Calculated properties

An Ir-on-Zn substitution (Ir_Zn) in GaInO4Zn (space group R3m) (ordered model, charge +3, no free-carrier scattering, 1e20 defects/cm³) was studied in PBEsol (partly with r2SCAN force constants) + T-matrix and Boltzmann transport (remark: the same calculation in r2SCAN missed its lab check on dopants that give free carriers; the defect's scattering is probably a little low; the real, disordered material conducts heat much less well), where its mean phonon-defect scattering rate at 0.5 THz (force-constant perturbation only) equals 0.045 ns⁻¹, its mean phonon-defect scattering rate at 1 THz (force-constant perturbation only) equals 1.0 ns⁻¹, its mean phonon-defect scattering rate at 1.5 THz (force-constant perturbation only) equals 8.3 ns⁻¹, its mean phonon-defect scattering rate at 2 THz (force-constant perturbation only) equals 56 ns⁻¹, its mean phonon-defect scattering rate at 3 THz (force-constant perturbation only) equals 100 ns⁻¹ and its mean phonon-defect scattering rate at 4 THz (force-constant perturbation only) equals 110 ns⁻¹.